First-principles data

| Crystal | Symmetry | Theory | Result | lab value |
|---|---|---|---|---|
| Fe1 Mn1 W2 | P4/mmm, #123 | r2SCAN meta-GGA | mass density 14.39 g/cm^3; cohesive energy of the solid 5.69 eV atom⁻¹; electronic DOS g(E$_{F}$) 0.773 per eV per atom | - |
| Ba3 Lu4 O9 | R32, #155 | r2SCAN meta-GGA | mass density 8.06 g/cm^3; decomposition energy ΔE$_{d}$ (compound minus competing phases) 8 meV/atom; cohesive energy of the solid 6.54 eV atom⁻¹ | - |
| FeSb2 | Pnnm | r2SCAN meta-GGA | mass density 7.87 g/cm^3; decomposition energy ΔE$_{d}$ (compound minus competing phases) 74 meV/atom; cohesive energy of the solid 3.18 eV atom⁻¹; electronic DOS g(E$_{F}$) 0.17 per eV per atom | density 8.27 g/cm³ (marcasite, from X-ray cell) |
| Ge1 Li8 Mg1 | R$\bar{3}$m, #166 | DFT (PBE) | mass density 1.43 g/cm^3; decomposition energy ΔE$_{d}$ (compound minus competing phases) 17 meV/atom; cohesive energy of the solid 1.96 eV atom⁻¹; electronic DOS g(E$_{F}$) 0.26 per eV per atom | - |
| rhombohedral arsenous iodide | R$\bar{3}$, #148 | r2SCAN+D4 | mass density 4.77 g/cm^3; decomposition energy ΔE$_{d}$ (compound minus competing phases) -74 meV/atom | density 4.73 g/cm³ (hexagonal, 298 K) |
| Bi1 Cs2 F6 Tl1 | Fm$\bar{3}$m, #225 | r2SCAN meta-GGA | mass density 5.62 g/cm^3; cohesive energy of the solid 3.70 eV atom⁻¹ | - |
| Ag1 Cs1 F6 Rb1 | I$\bar{4}$m2, #119 | r2SCAN meta-GGA | mass density 4.21 g/cm^3; decomposition energy ΔE$_{d}$ (compound minus competing phases) 9 meV/atom; cohesive energy of the solid 3.08 eV atom⁻¹ | - |
| Ba2 Mo1 O6 Sc1 | Fm$\bar{3}$m, #225 | DFT (PBE) | mass density 6.12 g/cm^3; cohesive energy of the solid 6.12 eV atom⁻¹; electronic DOS g(E$_{F}$) 0.32 per eV per atom | - |